First-principles data

crystal  case  functional  remark  initial-state Zn 1s core-level binding energy shift relative to the Zn average in the defect-free film [eV]  Zn 1s BE shift (initial state only, same atom, defective minus pristine) [eV]
amorphous InGaZnO4 of low density (5.53 g/cm³)  Zn atom (with a share of the trapped electrons; neighbours O at 1.94, 2.04 and 2.42 Å; nearest metal Ga at 2.49 Å; 1.68 Å from the defect) at an O vacancy (charge 0; the missing O was bonded to 1 Ga and 2 Zn; nearest metals Zn at 1.7 Å, Ga at 1.9 Å, Zn at 2.5 Å, Zn at 3.3 Å and Ga at 3.8 Å)  r²SCAN  not checked against measurements; a learned potential made the glass; it may ionize in a larger cell; with the core hole its sign may differ  0.36  0.28